First-principles data

We ran scalar-relativistic r²SCAN on an isolated pair of neutral Kr and Nb atoms (lowest electronic state found, head-on collision, by centre-of-mass energy) (remark: not checked against measurements) and found that its distance of closest approach r0 at E = 1 eV is 2.272 Å, its distance of closest approach r0 at E = 3 eV is 2.049 Å, its distance of closest approach r0 at E = 10 eV is 1.766 Å, its distance of closest approach r0 at E = 30 eV is 1.482 Å, its distance of closest approach r0 at E = 100 eV is 1.169 Å and its distance of closest approach r0 at E = 300 eV is 0.897 Å.
We ran scalar-relativistic LDA on an isolated neutral Te–Os atom pair (lowest-lying state found, central collision (b = 0), energy in the centre-of-mass frame) (remark: not checked against measurements; lacks spin-orbit coupling, which matters here) and found that its distance of closest approach r0 at E = 1 eV is 1.864 Å, its distance of closest approach r0 at E = 3 eV is 1.809 Å, its distance of closest approach r0 at E = 10 eV is 1.683 Å, its distance of closest approach r0 at E = 30 eV is 1.503 Å and its distance of closest approach r0 at E = 100 eV is 1.253 Å.
When an isolated neutral V–Re atom pair (lowest-lying state found, central collision (b = 0), energy in the centre-of-mass frame) is calculated with scalar-relativistic PBE0 (remark: not checked against measurements), the distance of closest approach r0 at E = 300 eV is 0.838 Å, the distance of closest approach r0 at E = 1000 eV is 0.629 Å and the distance of closest approach r0 at E = 3000 eV is 0.452 Å.
We ran scalar-relativistic LDA on an isolated neutral Cr–Rh atom pair (lowest-lying state found, central collision (b = 0), energy in the centre-of-mass frame) (remark: not checked against measurements) and found that its distance of closest approach r0 at E = 1000 eV is 0.596 Å and its distance of closest approach r0 at E = 3000 eV is 0.4151 Å.
When an isolated neutral Sr–Ba atom pair (lowest-lying state found, central collision (b = 0), energy in the centre-of-mass frame) is calculated with scalar-relativistic Hartree-Fock (remark: not checked against measurements), the distance of closest approach r0 at E = 1000 eV is 0.707 Å and the distance of closest approach r0 at E = 3000 eV is 0.500 Å.
When an isolated neutral K–Br atom pair (lowest-lying state found, central collision (b = 0), energy in the centre-of-mass frame) is calculated with scalar-relativistic LDA (remark: not checked against measurements), the distance of closest approach r0 at E = 1 eV is 1.921 Å, the distance of closest approach r0 at E = 3 eV is 1.837 Å, the distance of closest approach r0 at E = 10 eV is 1.644 Å, the distance of closest approach r0 at E = 30 eV is 1.368 Å, the distance of closest approach r0 at E = 100 eV is 1.054 Å and the distance of closest approach r0 at E = 300 eV is 0.785 Å.
When an isolated neutral Ca–Br atom pair (lowest-lying state found, central collision (b = 0), energy in the centre-of-mass frame) is calculated with scalar-relativistic LDA (remark: not checked against measurements), the distance of closest approach r0 at E = 1 eV is 1.842 Å, the distance of closest approach r0 at E = 3 eV is 1.768 Å, the distance of closest approach r0 at E = 10 eV is 1.601 Å, the distance of closest approach r0 at E = 30 eV is 1.360 Å, the distance of closest approach r0 at E = 100 eV is 1.052 Å and the distance of closest approach r0 at E = 300 eV is 0.789 Å.
We ran scalar-relativistic MP2 on an isolated neutral B–Lu atom pair (lowest-lying state found, central collision (b = 0), energy in the centre-of-mass frame) (remark: not checked against measurements) and found that its distance of closest approach r0 at E = 1 eV is 1.636 Å, its distance of closest approach r0 at E = 3 eV is 1.496 Å, its distance of closest approach r0 at E = 10 eV is 1.270 Å, its distance of closest approach r0 at E = 30 eV is 1.047 Å, its distance of closest approach r0 at E = 100 eV is 0.815 Å and its distance of closest approach r0 at E = 300 eV is 0.605 Å.
When an isolated neutral Al–Ta atom pair (lowest-lying state found, central collision (b = 0), energy in the centre-of-mass frame) is calculated with scalar-relativistic Hartree-Fock (remark: not checked against measurements; lacks spin-orbit coupling, which matters here), the distance of closest approach r0 at E = 1 eV is 2.064 Å, the distance of closest approach r0 at E = 3 eV is 1.904 Å, the distance of closest approach r0 at E = 10 eV is 1.635 Å, the distance of closest approach r0 at E = 30 eV is 1.335 Å and the distance of closest approach r0 at E = 100 eV is 1.041 Å.
When an isolated neutral S–Ir atom pair (lowest-lying state found, central collision (b = 0), energy in the centre-of-mass frame) is calculated with scalar-relativistic MP2 (remark: not checked against measurements; lacks spin-orbit coupling, which matters here), the distance of closest approach r0 at E = 1 eV is 1.581 Å, the distance of closest approach r0 at E = 3 eV is 1.536 Å, the distance of closest approach r0 at E = 10 eV is 1.430 Å, the distance of closest approach r0 at E = 30 eV is 1.268 Å and the distance of closest approach r0 at E = 100 eV is 1.043 Å.
We ran scalar-relativistic Hartree-Fock on an isolated neutral Fe–Ni atom pair (lowest-lying state found, central collision (b = 0), energy in the centre-of-mass frame) (remark: not checked against measurements) and found that its distance of closest approach r0 at E = 3000 eV is 0.3697 Å.
We ran scalar-relativistic r²SCAN on an isolated neutral Ni–Y atom pair (lowest-lying state found, central collision (b = 0), energy in the centre-of-mass frame) (remark: not checked against measurements) and found that its distance of closest approach r0 at E = 1000 eV is 0.596 Å and its distance of closest approach r0 at E = 3000 eV is 0.4155 Å.
When an isolated neutral Ru–Pd atom pair (lowest-lying state found, central collision (b = 0), energy in the centre-of-mass frame) is calculated with scalar-relativistic CCSD(T) (remark: not checked against measurements; less sure, as one determinant describes the pair poorly), the distance of closest approach r0 at E = 1 eV is 1.861 Å, the distance of closest approach r0 at E = 3 eV is 1.774 Å and the distance of closest approach r0 at E = 10 eV is 1.595 Å.
When an isolated neutral Be–Pt atom pair (lowest-lying state found, central collision (b = 0), energy in the centre-of-mass frame) is calculated with scalar-relativistic r²SCAN (remark: not checked against measurements), the distance of closest approach r0 at E = 300 eV is 0.588 Å, the distance of closest approach r0 at E = 1000 eV is 0.3936 Å and the distance of closest approach r0 at E = 3000 eV is 0.2522 Å.
We ran scalar-relativistic LDA on an isolated pair of neutral N and Ca atoms (lowest electronic state found, head-on collision, by centre-of-mass energy) (remark: not checked against measurements) and found that its distance of closest approach r0 at E = 1 eV is 1.365 Å, its distance of closest approach r0 at E = 3 eV is 1.282 Å, its distance of closest approach r0 at E = 10 eV is 1.117 Å, its distance of closest approach r0 at E = 30 eV is 0.935 Å, its distance of closest approach r0 at E = 100 eV is 0.731 Å and its distance of closest approach r0 at E = 1000 eV is 0.3373 Å.
We ran scalar-relativistic LDA on an isolated neutral K–Sn atom pair (lowest-lying state found, central collision (b = 0), energy in the centre-of-mass frame) (remark: not checked against measurements) and found that its distance of closest approach r0 at E = 1000 eV is 0.597 Å and its distance of closest approach r0 at E = 3000 eV is 0.4043 Å.
We ran scalar-relativistic r²SCAN on an isolated neutral C–Sn atom pair (lowest-lying state found, central collision (b = 0), energy in the centre-of-mass frame) (remark: not checked against measurements) and found that its distance of closest approach r0 at E = 1 eV is 1.534 Å, its distance of closest approach r0 at E = 3 eV is 1.459 Å, its distance of closest approach r0 at E = 10 eV is 1.307 Å, its distance of closest approach r0 at E = 30 eV is 1.104 Å, its distance of closest approach r0 at E = 100 eV is 0.848 Å and its distance of closest approach r0 at E = 300 eV is 0.634 Å.
When an isolated pair of neutral Ar and Hg atoms (lowest electronic state found, head-on collision, by centre-of-mass energy) is calculated with scalar-relativistic CCSD(T) (remark: not checked against measurements), the distance of closest approach r0 at E = 1000 eV is 0.625 Å.
We ran scalar-relativistic Hartree-Fock on an isolated neutral Re–Hg atom pair (lowest-lying state found, central collision (b = 0), energy in the centre-of-mass frame) (remark: not checked against measurements; lacks spin-orbit coupling, which matters here) and found that its distance of closest approach r0 at E = 1 eV is 2.656 Å, its distance of closest approach r0 at E = 3 eV is 2.279 Å, its distance of closest approach r0 at E = 10 eV is 1.916 Å, its distance of closest approach r0 at E = 30 eV is 1.613 Å and its distance of closest approach r0 at E = 100 eV is 1.282 Å.
We ran scalar-relativistic ωB97M-V on an isolated pair of neutral Y and Bi atoms (lowest electronic state found, head-on collision, by centre-of-mass energy) (remark: not checked against measurements) and found that its distance of closest approach r0 at E = 300 eV is 0.999 Å, its distance of closest approach r0 at E = 1000 eV is 0.742 Å and its distance of closest approach r0 at E = 3000 eV is 0.537 Å.
When an isolated neutral Ni–Ge atom pair (lowest-lying state found, central collision (b = 0), energy in the centre-of-mass frame) is calculated with scalar-relativistic CCSD(T) (remark: not checked against measurements; less sure, as one determinant describes the pair poorly), the distance of closest approach r0 at E = 100 eV is 0.991 Å.
When an isolated pair of neutral Ne and Zr atoms (lowest electronic state found, head-on collision, by centre-of-mass energy) is calculated with scalar-relativistic ωB97M-V (remark: not checked against measurements), the distance of closest approach r0 at E = 1000 eV is 0.4674 Å and the distance of closest approach r0 at E = 3000 eV is 0.3052 Å.
When an isolated neutral Tc–Bi atom pair (lowest-lying state found, central collision (b = 0), energy in the centre-of-mass frame) is calculated with scalar-relativistic r²SCAN (remark: not checked against measurements), the distance of closest approach r0 at E = 300 eV is 1.006 Å, the distance of closest approach r0 at E = 1000 eV is 0.752 Å and the distance of closest approach r0 at E = 3000 eV is 0.550 Å.
When an isolated neutral K–La atom pair (lowest-lying state found, central collision (b = 0), energy in the centre-of-mass frame) is calculated with scalar-relativistic PBE0 (remark: not checked against measurements), the distance of closest approach r0 at E = 1000 eV is 0.604 Å and the distance of closest approach r0 at E = 3000 eV is 0.416 Å.
When an isolated neutral F–Pt atom pair (lowest-lying state found, central collision (b = 0), energy in the centre-of-mass frame) is calculated with scalar-relativistic MP2 (remark: not checked against measurements), the distance of closest approach r0 at E = 1000 eV is 0.507 Å and the distance of closest approach r0 at E = 3000 eV is 0.3453 Å.
When an isolated neutral N–Hg atom pair (lowest-lying state found, central collision (b = 0), energy in the centre-of-mass frame) is calculated with scalar-relativistic LDA (remark: not checked against measurements), the distance of closest approach r0 at E = 1 eV is 1.698 Å, the distance of closest approach r0 at E = 3 eV is 1.537 Å, the distance of closest approach r0 at E = 10 eV is 1.343 Å, the distance of closest approach r0 at E = 30 eV is 1.138 Å, the distance of closest approach r0 at E = 100 eV is 0.896 Å and the distance of closest approach r0 at E = 300 eV is 0.685 Å.
We ran scalar-relativistic CCSD(T) on an isolated pair of neutral Cd and Sb atoms (lowest electronic state found, head-on collision, by centre-of-mass energy) (remark: not checked against measurements) and found that its distance of closest approach r0 at E = 1 eV is 2.342 Å, its distance of closest approach r0 at E = 3 eV is 2.069 Å, its distance of closest approach r0 at E = 10 eV is 1.786 Å, its distance of closest approach r0 at E = 30 eV is 1.520 Å, its distance of closest approach r0 at E = 100 eV is 1.238 Å and its distance of closest approach r0 at E = 300 eV is 0.989 Å.
We ran scalar-relativistic ωB97M-V on an isolated neutral Co–Sb atom pair (lowest-lying state found, central collision (b = 0), energy in the centre-of-mass frame) (remark: not checked against measurements) and found that its distance of closest approach r0 at E = 1000 eV is 0.619 Å and its distance of closest approach r0 at E = 3000 eV is 0.446 Å.
We ran scalar-relativistic LDA on an isolated neutral Ti–Cu atom pair (lowest-lying state found, central collision (b = 0), energy in the centre-of-mass frame) (remark: not checked against measurements) and found that its distance of closest approach r0 at E = 1000 eV is 0.515 Å and its distance of closest approach r0 at E = 3000 eV is 0.3535 Å.
When an isolated neutral Sr–Rh atom pair (lowest-lying state found, central collision (b = 0), energy in the centre-of-mass frame) is calculated with scalar-relativistic CCSD(T) (remark: not checked against measurements; less sure, as one determinant describes the pair poorly), the distance of closest approach r0 at E = 1 eV is 1.798 Å and the distance of closest approach r0 at E = 3 eV is 1.711 Å.
When an isolated neutral Cr–Ba atom pair (lowest-lying state found, central collision (b = 0), energy in the centre-of-mass frame) is calculated with scalar-relativistic ωB97M-V (remark: not checked against measurements), the distance of closest approach r0 at E = 1 eV is 2.346 Å, the distance of closest approach r0 at E = 3 eV is 1.982 Å, the distance of closest approach r0 at E = 10 eV is 1.659 Å, the distance of closest approach r0 at E = 30 eV is 1.395 Å, the distance of closest approach r0 at E = 100 eV is 1.108 Å and the distance of closest approach r0 at E = 300 eV is 0.865 Å.
We ran scalar-relativistic CCSD(T) on an isolated neutral Tl–Pb atom pair (lowest-lying state found, central collision (b = 0), energy in the centre-of-mass frame) (remark: not checked against measurements) and found that its distance of closest approach r0 at E = 300 eV is 1.083 Å.